DFT results

Calculations on tetragonal P₂V₃Zr (I4mm) with DFT-r2SCAN yield a calculated E_gap of 0.0 eV.

With DFT (LDA), we obtain for orthorhombic FeTi₂ (Cmcm) a calculated E_gap of 0.0 eV.

With BEEF-vdW, we obtain for monoclinic CoTe₅ (P2/m) (2 GPa) a calculated E_gap of 0.0 eV.

With DFT-PBEsol, we obtain for orthorhombic CGe₂Sn₅ (Pmm2) a calculated E_gap of 0.0 eV.

Calculations on cubic BiCu₄In₄Sb₃ (P4̄3m) with DFT-HSE06 yield a calculated E_gap of 0.0 eV.

With DFT-r2SCAN, we obtain for orthorhombic CoCrNb (Imma) (6 GPa) a calculated E_gap of 0.0 eV.

With DD-r²SCANH, we obtain for trigonal Al₂O₆W (P3̄1m) (under biaxial strain of -3.6% in the (0001) plane, other dimensions fixed) a calculated E_gap of 4.9 eV.

With r²SCAN+SOC, we obtain for monoclinic Mo₃O₁₂W (Cm) ((001) in-plane biaxial strain of +2.4%) a calculated E_gap of 1.9 eV.

With DFT-HSE06, we obtain for monoclinic Co₃NiRh₂ (C2/m) (+2% strain along the [001] axis, no transverse cell relaxation) a calculated E_gap of 0.0 eV.

In the lab, unstrained BaSi2 (orthorhombic, BaSi2 type, Pnma) shows a band gap of 1.3 eV (300 K, indirect; one of two listed values). Calculations on orthorhombic BaSi₂ (under biaxial strain of +1.6% in the (010) plane, other dimensions fixed) with PBEsol0 yield a calculated E_gap of 2.1 eV.

With sX-LDA, we obtain for AgAl2AsTe2 (I-4m2) a calculated E_gap of 1.3 eV.

With HISS, we obtain for rhombohedral AuLaO₂ (R3̄m) (8 GPa) a calculated E_gap of 4.0 eV.

With WC, we obtain for cubic BeTe₄Zn₃ (P4̄3m) (under biaxial strain of +3% in the (001) plane, other dimensions fixed) a calculated E_gap of 1.3 eV.

With DFT-HSE06, we obtain for cubic CuMgScSn (F4̄3m) a calculated E_gap of 0.0 eV.

Calculations on orthorhombic Ag₂Au₂La (Immm) with DFT-HSE06 yield a calculated E_gap of 0.0 eV.

With RS-DDH, we obtain for tetragonal Ga₂GeMgN₄ (I4̄2m) (uniaxial strain ∥ [001]: -0.5%) a calculated E_gap of 3.7 eV.

Calculations on tetragonal Al₆RhTi (P4/mmm) with HISS yield a calculated E_gap of 0.0 eV.

Calculations on tetragonal AgO₄VZn (I4̄) ((100) in-plane biaxial strain of +0.8%) with DFT-HSE06 yield a calculated E_gap of 4.0 eV.

With HISS, we obtain for hexagonal B₂Ba₃O₁₂Ti₃ (P6̄2m) ((0001) in-plane biaxial strain of -0.8%) a calculated E_gap of 4.5 eV.

With DFT-HSE06, we obtain for rhombohedral AlCu₂Ga₃O₈ (R3̄m) (remark: doubtful) a calculated E_gap of 2.5 eV.

Calculations on tetragonal InPSc₂Y (P4/mmm) with rev-vdW-DF2 yield a calculated E_gap of 0.0 eV.

Calculations on Mg2CdZnO4 (P4mm) (-3% biaxial strain in the (001) plane) with B3LYP yield a calculated E_gap of 2.1 eV.

With HISS, we obtain for BaSr2BPO3 (P63mc) a calculated E_gap of 3.4 eV.

Calculations on Ru2RhNiAl4 (Pmm2) (-3% uniaxial strain along [100]) with DFT-HSE06 yield a calculated E_gap of 0.0 eV.

Calculations on rhombohedral LiScTe₂ (R3̄m) with M06 yield a calculated E_gap of 1.9 eV.

Calculations on monoclinic Ge₄HfNi₄Ti₂Zr (Pm) (under +2.25% shear between [010] and [001]) with DFT-HSE06 yield a calculated E_gap of 0.7 eV.

Calculations on AuGa2AlSb4 (C2/m) with DFT-HSE06 yield a calculated E_gap of 0.0 eV.

With mTASK, we obtain for cubic BC₄CuN₄ (P4̄3m) ((001) in-plane biaxial strain of -0.8%) a calculated E_gap of 3.9 eV.

With DFT-HSE06, we obtain for MgInBr2Cl (P4/mmm) a calculated E_gap of 3.6 eV.

With HSE06+D3(BJ), we obtain for 1T-ZrTe2 (P-3m1) (+2% uniaxial strain along [11-20]) a calculated E_gap of 0.0 eV.

Calculations on orthorhombic Al₆CdW₃Zn₂ (Fmmm) with WC yield a calculated E_gap of 0.0 eV.

Calculations on orthorhombic Be₂S₅SnZn₂ (Imm2) with DFT-PBEsol yield a calculated E_gap of 0.0 eV.